HSE06 on r²SCAN geometries predicts that an O atom (of a hydroxyl; neighbours Ga at 1.85 Å (which has 4 O), In at 2.21 Å (5 O); H at 0.967 Å; 0.97 Å from the defect) at interstitial H (charge +1; as a hydroxyl; nearest metals Ga at 2.5 Å, In at 2.7 Å, Zn at 3.0 Å, In at 3.2 Å and Ga at 3.6 Å) in amorphous InGaZnO4 (cooled at 270 K/ps) (remark: such values missed their lab check; a learned potential made the glass; the sign means little, as η is near 1) has a ¹⁷O quadrupolar coupling constant C_Q of 7.21 MHz and an EFG tensor asymmetry of 0.94.